Calculated properties

When a Ga atom (bonded to 4 O at 1.78 to 1.92 Å) in amorphous GaZnO_x (Ga/Zn = 2/1) (undefected host, quenched structure no. 4) is calculated with LAK on r2SCAN geometries (remark: such values missed their lab check; a learned potential made the glass), the quadrupole coupling C_Q of ⁷¹Ga is 18.2 MHz.